* InGaZnO$_{4}$ (amorphous, quench rate = 3 K/ps), In atom (bonded to 6 O at 2.10 to 2.31 Å), defect-free, quenched sample 8: r2SCAN with semicore states (remark: such values missed their lab check, which had only other elements; a learned potential made the glass) quadrupole coupling constant C_Q of ¹¹⁵In -292 MHz